DFT results

| crystal | symmetry | system | functional | remark | result |
|---|---|---|---|---|---|
| Mg6SeTe5 | P-3m1 | - | revPBE | - | calculated VBM–CBM gap 0.55 eV |
| TiMoN | I-4m2 | (100) surface, 4.2 Å film | DFT (r2SCAN) | - | E_vac − EF 3.69 eV |
| Rb2SnO2 | #19 | neutral O vacancy (4-fold site), simulation box of 40 atoms | B3LYP | - | calculated max. energy gap near EF 2.286 eV; calculated energy separation between the highest filled and lowest empty states 2.286 eV |
| ordered Cd0.25Mg0.75Se0.25Te0.5S0.25 | #25 | - | DFT (LDA) | - | bulk modulus B 47 GPa |
| In6NP5 | #3 | neutral In-on-P antisite (site 3 of 3), simulation box of 24 atoms | DFT (PBE) | doubtful | net magnetic moment of the simulation cell (spin only) 0.222 Bohr magnetons; highest spin moment of any atom 0.033 Bohr magnetons |
| TiPtSe3Te | #8 | freestanding sheet, 1-layer slab | rev-vdW-DF2 | doubtful: it includes the strain energy of another functional's geometry | ΔEf -0.57 eV/atom |
| AgCuAl | P3m1 | (11-20) surface, 5.6 Å film | DFT (PBEsol) | - | average DOS within approximately ±0.2 eV of the Fermi level 0.388 states/eV per atom |
| Ca3GeS | Pm-3m | - | DFT (PBE) | - | cell length a 5.256 angstrom; volumetric mass density 2.573 g/cc; average distance from each atom to its closest neighbor 2.845 angstrom; avg. distance from S to its 6 NNs 2.628 angstrom |
| FeTeSe (1 0 0) | #31 | slab thickness = 9.4 Å | DFT (PBEsol) | doubtful | E_vac − EF 4.92 eV |
| TaNbO5 | #8 | - | DFT (PBEsol) | - | minimum atomic pair distance r_min 1.799 angstrom |
| Mn9Cu3CN2 | P-3m1 | - | DFT (r2SCAN) | - | net magnetic moment μ 1.93 μB/atom |
| ordered CdS0.5Se0.25Te0.25 (0 1 0) | #8 | slab thickness = 8.6 Å | HSE06@PBE | - | calculated Eg (direct) 2.279 eV |